| crystal | space group | theory | bulk elastic modulus [GPa] |
|---|---|---|---|
| HgRuPr₄ | F-43m | r²SCAN+rVV10 | 60 |